PdPtTe2Se2 (#14), (010) surface, film 6.5 angstroms in thickness | DFT-r2SCAN | ionisation energy: 5.3 eV
BiLiF4 (#88), (001) surface, film 8.4 angstroms in thickness | DFT-HSE06 | ionisation energy: 8.8 eV
GaMnInF6 (#149), (11-20) surface, film 5.4 angstroms in thickness | HISS | ionisation energy: 7.1 eV
In2Al2N3P (P3m1), (11-20) surface, 8.5 Å film | r2SCAN+SOC | ionisation energy: 4.7 eV